{"formula": "amorphous InGaZnO4 (cooled at 3 K/ps)", "case": "O atom (bonded to 1 In and 2 Ga; 2.71 Å from the defect) at interstitial H (charge -1; as a hydroxyl; nearest metals Zn at 2.3 Å, Ga at 2.3 Å, In at 2.5 Å, Ga at 2.8 Å and In at 2.8 Å)", "xc": "r2SCAN", "remark": "not checked against measurements; a learned potential made the glass; it may ionize in a larger cell; metals trap two of the electrons, and in HSE06 such forms are almost never as stable as charge +1; without the cell's charged background, about 0.2 eV higher per unit of positive charge; with the core hole its sign may differ", "O 1s binding energy shift without final-state effects, relative to the O average in the defect-free film [eV]": -0.54, "initial-state chemical shift of the O 1s XPS binding energy from the same atom's defect-free value [eV]": -0.09}
{"formula": "In-Ga-O in the amorphous phase (In:Ga at. ratio 3:1)", "case": "O atom (bonded to 4 In; 3.21 Å from the defect) at an O vacancy holding one H (charge +1; as H on metal; the missing O was bonded to 4 In; nearest metals In at 2.0 Å, In at 2.4 Å, In at 2.5 Å, In at 2.6 Å and In at 3.2 Å)", "xc": "r2SCAN", "remark": "not checked against measurements; a learned potential made the glass; without the cell's charged background, about 0.2 eV higher per unit of positive charge; with the core hole its sign may differ", "O 1s binding energy shift without final-state effects, relative to the O average in the defect-free film [eV]": 0.52, "initial-state chemical shift of the O 1s XPS binding energy from the same atom's defect-free value [eV]": 0.11}
{"formula": "Ga2O3 (amorphous)", "case": "O atom (bonded to 4 Ga; 3.31 Å from the defect) at interstitial H (charge -1; as H on metal; nearest metals Ga at 1.6 Å, Ga at 2.8 Å, Ga at 2.9 Å, Ga at 3.0 Å and Ga at 3.2 Å)", "xc": "r2SCAN", "remark": "not checked against measurements; a learned potential made the glass; usually not the lowest form at this charge; without the cell's charged background, about 0.2 eV higher per unit of positive charge; with the core hole its sign may differ", "O 1s binding energy shift without final-state effects, relative to the O average in the defect-free film [eV]": -0.48, "initial-state chemical shift of the O 1s XPS binding energy from the same atom's defect-free value [eV]": 0.02}
{"formula": "In2O3 (amorphous)", "case": "O atom (bonded to 5 In; to 4 In without the defect; 2.38 Å from the defect) at interstitial H (charge -1; as H on metal; nearest metals In at 1.8 Å, In at 2.0 Å, In at 2.2 Å, In at 3.0 Å and In at 3.4 Å)", "xc": "r2SCAN", "remark": "not checked against measurements; a learned potential made the glass; usually not the lowest form at this charge; includes a lasting rearrangement of the glass; without the cell's charged background, about 0.2 eV higher per unit of positive charge; with the core hole its sign may differ", "O 1s binding energy shift without final-state effects, relative to the O average in the defect-free film [eV]": -0.13, "initial-state chemical shift of the O 1s XPS binding energy from the same atom's defect-free value [eV]": -0.07}
{"formula": "a-InGaZnO (In:Ga:Zn = 3:1:2)", "case": "O atom (bonded to 3 In and 1 Zn; 4.00 Å from the defect) at an O vacancy (charge +2; the missing O was bonded to 2 In and 1 Ga; nearest metals In at 2.2 Å, In at 2.5 Å, Ga at 3.0 Å, Ga at 3.1 Å and In at 3.3 Å)", "xc": "r2SCAN", "remark": "not checked against measurements; a learned potential made the glass; includes a lasting rearrangement of the glass; without the cell's charged background, about 0.2 eV higher per unit of positive charge; with the core hole its sign may differ", "O 1s binding energy shift without final-state effects, relative to the O average in the defect-free film [eV]": 0.06, "initial-state chemical shift of the O 1s XPS binding energy from the same atom's defect-free value [eV]": 0.05}
{"formula": "a-InGaZnO (In:Ga:Zn = 4:2:3)", "case": "O atom (bonded to 3 In and 1 Zn; to 2 In and 1 Zn without the defect; 3.26 Å from the defect) at interstitial H (charge -1; as a hydroxyl; nearest metals Zn at 2.3 Å, Ga at 2.3 Å, Zn at 2.6 Å, Zn at 2.7 Å and In at 2.7 Å)", "xc": "r2SCAN", "remark": "not checked against measurements; a learned potential made the glass; metals trap two of the electrons, and in HSE06 such forms are almost never as stable as charge +1; without the cell's charged background, about 0.2 eV higher per unit of positive charge; with the core hole its sign may differ", "O 1s binding energy shift without final-state effects, relative to the O average in the defect-free film [eV]": -0.30, "initial-state chemical shift of the O 1s XPS binding energy from the same atom's defect-free value [eV]": -0.12}
{"formula": "Ga-Zn-O in the amorphous phase (Ga:Zn at. ratio 1:5)", "case": "O atom (bonded to 1 Ga and 3 Zn; 3.09 Å from the defect) at an O vacancy (charge +2; the missing O was bonded to 4 Zn; nearest metals Zn at 1.9 Å, Zn at 2.4 Å, Zn at 2.7 Å, Zn at 2.8 Å and Ga at 3.1 Å)", "xc": "r2SCAN", "remark": "not checked against measurements; a learned potential made the glass; includes a lasting rearrangement of the glass; without the cell's charged background, about 0.2 eV higher per unit of positive charge; with the core hole its sign may differ", "O 1s binding energy shift without final-state effects, relative to the O average in the defect-free film [eV]": 0.62, "initial-state chemical shift of the O 1s XPS binding energy from the same atom's defect-free value [eV]": 0.17}
{"formula": "a-InGaZnO (In:Ga:Zn = 10:1:1)", "case": "O atom (bonded to 3 In and 1 Zn; 3.58 Å from the defect) at an O vacancy (charge 0; the missing O was bonded to 2 In and 1 Ga; nearest metals In at 1.7 Å, In at 1.8 Å, Ga at 2.2 Å, In at 3.6 Å and Zn at 3.8 Å)", "xc": "r2SCAN", "remark": "not checked against measurements; a learned potential made the glass; it may ionize in a larger cell; with the core hole its sign may differ", "O 1s binding energy shift without final-state effects, relative to the O average in the defect-free film [eV]": -0.41, "initial-state chemical shift of the O 1s XPS binding energy from the same atom's defect-free value [eV]": -0.30}